Computed values

compound & symmetry & system & functional & remark & conduction-band effective mass [m_e] \\
\hline
HfTi3O8 & Immm & +3.6% biaxial strain in the (001) plane & r²SCAN & doubtful & 0.94 \\
PHF$_{2}$ & P2$_{1}$2$_{1}$2$_{1}$, orthorhombic & - & rev-vdW-DF2 & doubtful & 0.99 \\
YInN$_{2}$ & P4/nmm, tetragonal & - & r²SCAN & - & 0.32 \\
ScCl$_{3}$ & R-3, rhombohedral & - & LDA & doubtful & 2.34 \\